## VNbTa₃ (C2/m, No. 12), (010) face, 9.1 Å slab
r2SCAN meta-GGA results
density of states within about 0.2 eV of the Fermi energy: 1.384 states/eV per atom

## BiNb₅ (Cmmm, No. 65), (100) face, 6.9 Å slab
r²SCAN+SOC results
remark: doubtful
density of states within about 0.2 eV of the Fermi energy: 0.891 states/eV per atom

## β-Nb₂C, (10-10) face, 20.2 Å slab
HSE06 hybrid DFT results
density of states within about 0.2 eV of the Fermi energy: 0.363 states/eV per atom

## TiSc₄O₄Se₄ (C2/m, No. 12), (001) face, 16.2 Å slab
HSE06 hybrid DFT results
density of states within about 0.2 eV of the Fermi energy: 0.081 states/eV per atom

## Co2Pt, (001) film, about 11 Å thick, with Ni for the outermost Co
DFT-LDA results
density of states within about 0.2 eV of the Fermi energy: 1.325 states/eV per atom
spin polarization near the Fermi level: -51.13 %
highest spin magnetic moment among all atomic sites: 1.745 μB

## MnTi₂Zr (P4/mmm, No. 123), (110) face, 8.5 Å slab
r2SCAN meta-GGA results
density of states within about 0.2 eV of the Fermi energy: 1.063 states/eV per atom

## hexagonal SnTi₃, (0001) face, 9.4 Å slab
r2SCAN meta-GGA results
density of states within about 0.2 eV of the Fermi energy: 1.367 states/eV per atom

## HfYP₂, (11-20) slab, approximately 8 Å thick, indexed in the unit cell of the ordered structure
GGA-PBEsol results
density of states within about 0.2 eV of the Fermi energy: 0.418 states/eV per atom

## GaRhSr (P4/nmm, No. 129), (100) face, 4.4 Å slab
HSE06 hybrid DFT results
remark: doubtful
density of states within about 0.2 eV of the Fermi energy: 0.561 states/eV per atom

## FeMnGe (Pmmn, No. 59), (010) face, 5.7 Å slab
HSE12s results
density of states within about 0.2 eV of the Fermi energy: 0.230 states/eV per atom
spin polarization near the Fermi level: 34.49 %
highest spin magnetic moment among all atomic sites: 4.419 μB

## ZrMgSb₂ (P-3m1, No. 164), (10-10) face, 10.6 Å slab
GGA-PBEsol results
density of states within about 0.2 eV of the Fermi energy: 0.378 states/eV per atom

## Pd₃Se (Cmcm, No. 63), (110) face, 9.1 Å slab
r2SCAN meta-GGA results
density of states within about 0.2 eV of the Fermi energy: 0.598 states/eV per atom

## Ni₂Zr₂Sc (P4/mbm, No. 127), (101) face, 10.4 Å slab
DFT-LDA results
density of states within about 0.2 eV of the Fermi energy: 1.113 states/eV per atom

## CuAg₄ (C2/m, No. 12), (001) face, 11.4 Å slab
GGA-PBEsol results
density of states within about 0.2 eV of the Fermi energy: 0.301 states/eV per atom

## Cu₅Ni₆Ta (P2/m, No. 10), (001) face, 12.2 Å slab
r²SCAN+rVV10 results
density of states within about 0.2 eV of the Fermi energy: 0.581 states/eV per atom

## Pd₂Mg₄Ca (P4₂/mnm, No. 136), (001) face, 6.6 Å slab
r2SCAN meta-GGA results
remark: doubtful
density of states within about 0.2 eV of the Fermi energy: 0.511 states/eV per atom

## Cu₇Ag₂ (P-31m, No. 162), (11-20) face, 9.1 Å slab
BEEF-vdW results
density of states within about 0.2 eV of the Fermi energy: 0.306 states/eV per atom

## Zr₃As₂ (Pnma, No. 62), (100) face, 10.5 Å slab
HSE06 hybrid DFT results
density of states within about 0.2 eV of the Fermi energy: 0.635 states/eV per atom

## W₄Nb₃ (R-3m, No. 166), (0001) face, 12.9 Å slab
GGA-PBEsol results
density of states within about 0.2 eV of the Fermi energy: 0.734 states/eV per atom

## ZrTi3Ge2 (I4mm), (100) surface, 7.4 Å film
r2SCAN meta-GGA results
density of states within about 0.2 eV of the Fermi energy: 1.322 states/eV per atom

## Y2ZnAl (P4/mmm)
r2SCAN meta-GGA results
density of states within about 0.2 eV of the Fermi energy: 0.536 states/eV per atom
mean magnitude of the group velocity on the Fermi surface: 3.910 10⁵ m/s

## Y₃Ca (P-6m2, No. 187), (11-20) face, 5.4 Å slab
HSE06 hybrid DFT results
density of states within about 0.2 eV of the Fermi energy: 1.191 states/eV per atom

## Ag4CuIn (Amm2), (010) surface, 7.4 Å film
r2SCAN meta-GGA results
density of states within about 0.2 eV of the Fermi energy: 0.316 states/eV per atom

## Au4Cu5Zn (C2/m), (110) surface, 11.2 Å film
r2SCAN meta-GGA results
density of states within about 0.2 eV of the Fermi energy: 0.311 states/eV per atom

## Ti2C (Pnma), (100) surface, 14.9 Å film
DFT-LDA results
density of states within about 0.2 eV of the Fermi energy: 0.811 states/eV per atom

## AuNi₂Pt₃ (P4/mmm, No. 123), (110) face, 3.9 Å slab
v2-sregTM results
density of states within about 0.2 eV of the Fermi energy: 1.077 states/eV per atom
spin polarization near the Fermi level: -54.66 %
highest spin magnetic moment among all atomic sites: 0.978 μB

## SrCoRuGe2 (I-4m2), (100) surface, 4.1 Å film
GGA-PBEsol results
density of states within about 0.2 eV of the Fermi energy: 0.963 states/eV per atom
spin polarization near the Fermi level: -38.23 %

## TaNb2W3 (P4/mmm), (101) surface, 12.2 Å film
GGA-PBEsol results
density of states within about 0.2 eV of the Fermi energy: 0.873 states/eV per atom

## SnMnSe₄ (P2/m, No. 10), 2D sheet, layer count 3
PBEsol+SOC results
density of states within about 0.2 eV of the Fermi energy: 0.262 states/eV per atom
highest spin magnetic moment among all atomic sites: 3.006 μB
maximum on-site orbital magnetic moment (absolute value): 0.038 μB

## Cr₂B, (010) slab, approx. thickness 7 Å, Mo instead of the outermost Cr
r2SCAN meta-GGA results
remark: doubtful
density of states within about 0.2 eV of the Fermi energy: 0.708 states/eV per atom
spin polarization near the Fermi level: 24.33 %
highest spin magnetic moment among all atomic sites: 2.015 μB

## SnMgP, (100) slab, thickness: approx. 9 Å, indexing: ordered cell, substitution: In for outermost Mg
rVV10 results
remark: doubtful
density of states within about 0.2 eV of the Fermi energy: 0.572 states/eV per atom

## Pt₂LaMg₂ (I4/mmm, No. 139), (100) face, 4.1 Å slab
GGA-PBEsol results
remark: doubtful
density of states within about 0.2 eV of the Fermi energy: 0.566 states/eV per atom